Simulation summary

A (001) film of AlAs (thickness ~8 Å, Ga replacing the outermost Al atoms) was studied in DFT (PBE), where its density of states within about 0.2 eV of the Fermi level equals 0.453 states/eV per atom.
Within DFT (PBE), the (11-20) surface of rhombohedral HfRu2Sb2Zr (R3m) (4.4 Å thick film) is found to have a density of states within about 0.2 eV of the Fermi level of 0.904 states/eV per atom.